PBE+D3(BJ) gives a sheet of Bi4Sb2Se3Te6 in Cm (1 layer) a calculated smallest direct gap of 0.958 eV.